DFT results

NaMg4Ga (#51), (101) surface by r2SCAN meta-GGA -> surface energy 0.6 J/m2
LiLa4AlO8 (#65), (110) surface by r2SCAN meta-GGA -> surface energy 1.0 J/m2
Sc3NbO (Pm-3m), (100) surface by r2SCAN meta-GGA -> surface energy 1.3 J/m2
KTiNbO5 (#62), (001) surface by r²SCAN+rVV10 -> surface energy 0.4 J/m2
Ba2CdAsP (#36), (011) surface by r2SCAN meta-GGA -> surface energy 0.6 J/m2
VO2(B), (010) surface by r2SCAN meta-GGA -> surface energy 0.8 J/m2
Dy2CO (#15), (11-1) surface by r2SCAN meta-GGA -> surface energy 1.4 J/m2
LaPtSi2 (#63), (110) surface by r2SCAN meta-GGA -> surface energy 1.3 J/m2
Mo4FeB3 (#140), (114) surface by r2SCAN meta-GGA -> surface energy 3.4 J/m2
CaGa2SnAs4 (#121), (110) surface by r²SCAN+rVV10 -> surface energy 0.6 J/m2
chalcopyrite ZnSiAs2, (110) surface by r2SCAN meta-GGA -> surface energy 0.8 J/m2
CsZn4P3 (#123), (103) surface by r²SCAN+rVV10 -> surface energy 0.5 J/m2
CdSb2S4 (#12), (001) surface by r2SCAN meta-GGA -> surface energy 0.1 J/m2
FeSbS (#14), (001) surface, NSP calculation by r2SCAN meta-GGA -> surface energy 1.1 J/m2
SrZnGe (#187), (10-12) surface by r2SCAN meta-GGA -> surface energy 0.9 J/m2
BaY2Te4 (Pnma), (100) surface by r2SCAN meta-GGA -> surface energy 0.4 J/m2
B2 FeRh (Pm-3m), (211) surface by r2SCAN meta-GGA -> surface energy 2.3 J/m2
BiScO4 (#13), (101) surface by r2SCAN meta-GGA -> surface energy 1.1 J/m2
Rb3BP2 (#15), (22-1) surface by r2SCAN meta-GGA -> surface energy 0.2 J/m2
HoAu3Al7 (R-3c), (10-11) surface by r²SCAN+rVV10 -> surface energy 1.6 J/m2
Sr3GeBr2 (#71), (001) surface by r2SCAN meta-GGA -> surface energy 0.2 J/m2
Li2EuSiTe4 (#121), (211) surface by r2SCAN meta-GGA -> surface energy 0.4 J/m2
Rb2NdAs5O15 (#9), (110) surface by r2SCAN meta-GGA (remark: may be polar) -> surface energy 0.6 J/m2
Y2Ni4ZnSi3 (#115), (113) surface, NSP calculation by r2SCAN meta-GGA -> surface energy 1.7 J/m2